## monoclinic tristrontium magnesium disilicate (Sr3MgSi2O8) (space group #15)
r2SCAN results
shear modulus: 65 GPa
Young's modulus: 163 GPa

## rhombohedral CrHf4N5 (space group #166)
r2SCAN results
shear modulus: 167 GPa
Young's modulus: 415 GPa

## rhombohedral ordered In0.5Ga0.5As0.5P0.5 (space group #160)
r2SCAN results
shear modulus: 39 GPa
Young's modulus: 97 GPa

## Fe9Co2 (space group C2/m)
r2SCAN results
shear modulus: 86 GPa
Young's modulus: 224 GPa

## monoclinic Y6P5 (space group #12)
r²SCAN+rVV10 results
shear modulus: 56 GPa
Young's modulus: 136 GPa

## RhCuB (space group Fdd2)
r2SCAN results
shear modulus: 68 GPa
Young's modulus: 183 GPa

## hexagonal Lu3NiRhIn4 (space group #174)
r²SCAN+rVV10 results
shear modulus: 44 GPa
Young's modulus: 115 GPa

## tetragonal ordered Mg0.75Cd0.125Zn0.125O (space group #123)
r2SCAN results
shear modulus: 105 GPa
Young's modulus: 261 GPa

## tetragonal CaMnFeSi2 (space group #119)
r2SCAN results
shear modulus: 63 GPa
Young's modulus: 152 GPa

## tetragonal Mg5Sn2 (space group #136)
r²SCAN+rVV10 results
shear modulus: 15 GPa
Young's modulus: 40 GPa

## Mn5Ga2Si (space group Cmcm)
r2SCAN results
shear modulus: 70 GPa
Young's modulus: 168 GPa

## rhombohedral MnCo2Ga4 (space group #166)
r2SCAN results
shear modulus: 69 GPa
Young's modulus: 179 GPa

## rhombohedral Sc5SiTe4 (space group #166)
r²SCAN+rVV10 results
shear modulus: 43 GPa
Young's modulus: 108 GPa

## trigonal Sc9Al3O2 (space group #164)
r2SCAN results
shear modulus: 58 GPa
Young's modulus: 143 GPa

## cubic LiCu2Si (space group #225)
r2SCAN results
shear modulus: 64 GPa
Young's modulus: 162 GPa

## MgPdF6 (space group Fm-3m)
r2SCAN results
shear modulus: 37 GPa
Young's modulus: 97 GPa